## VFe (space group #221), (110)-oriented surface, 12.2 Å film
DFT (PBE) results
remark: doubtful
density of states within about 0.2 eV of the Fermi energy: 1.155 states/eV per atom
electron spin polarization in an energy window around E_F: 36.28 %
maximum site-projected spin moment: 1.115 μB

## brookite TiO2 (space group #61), (010)-oriented surface, 9.3 Å film
DFT (PBE) results
electron affinity χ: 5.28 eV
experiment: TiO2 (phase not stated): electron affinity 4 eV

## MoPb2 (space group P6222), (0001) surface, 7.6 Å film
DFT (PBEsol) results
WF: 3.81 eV

## MnHgTe2 (space group #160)
DFT (PBEsol) results
remark: not the ground state; doubtful
density of states within about 0.2 eV of the Fermi energy: 0.171 states/eV per atom
electron spin polarization in an energy window around E_F: -20.48 %

## ZnWO4 (space group #13), neutral interstitial F, 24-atom cell
DFT (PBEsol) results
total magnetic moment per cell: 1 μB
maximum site-projected spin moment: 0.561 μB

## Bi2Sb4Se2Te7 (space group Cm)
SevenNet-0+D3(BJ) (machine-learned potential) results
lowest ω_opt(Γ) (< 0 if imaginary): 29.10 cm^-1

## rutile MoO2 (space group #136)
DFT (PBE) results
magnetic moment per atom: 0.67 μ_B/atom

## Al2PAs (space group R3m), (11-20) surface, 6.0 Å film
HSEsol results
calculated E_g^dir: 0.951 eV

## Mg6SeSTe4 (space group #12)
revPBE results
remark: doubtful: the cell and its end members may not have kept one structure
Mg3SeTe2–Mg3STe2 mixing energy (Immm endmembers as reference): 0.668 meV per atom

## Li4Mg2PbSn (space group #166), neutral vacant Sn site, 32-atom cell
MS2 results
density of states within about 0.4 eV of the Fermi energy: 0.256 states/eV per atom

## cubic perovskite CsSnI3
HSEsol results
calculated band gap E_g: 0.82 eV

## NiAl (space group P213)
DFT (PBE) results
ΔH_f: -0.64 eV atom⁻¹
experiment: NiAl (Pm-3m): formation enthalpy -118 kJ/mol, or -0.611 eV/atom

## GaP
DFT (PBEsol) results
unit cell dimension a: 5.435 Å
experiment: a = 5.45 Å (300 K)

## Cu2AlN2I (space group #119), (100)-oriented surface, 3.8 Å film
DFT (PBE) results
density of states within about 0.2 eV of the Fermi energy: 0.808 states/eV per atom

## MnCoFe4O8 (space group #216)
DFT (PBEsol) results
remark: doubtful
density of states within about 0.4 eV of the Fermi energy: 0.784 states/eV per atom
electron spin polarization in an energy window around E_F: -79.26 %
CoFe2O4–MnFe2O4 mixing energy (Fd-3m endmembers as reference): 3.447 meV per atom

## Ge2SSe (space group #11)
r2SCAN+rVV10 results
directional harmonic mean hole mass ⟨1/m_h*⟩⁻¹: 0.916 m₀